{"formula": "VPd3Cu2", "sg": "P4/mmm, #123", "xc": "r2SCAN", "mean spins with what they induce (V) [μB]": 2.23}